crystal & space group & case & functional & softest optical mode frequency at q = 0 (negative if unstable) [1/cm] \\
\hline
BiSbSeTe$_2$ & P2$_1$/m & biaxially strained by +1.6% in the (010) plane & SevenNet-0+D3(BJ) (machine-learned potential) & 29.69 \\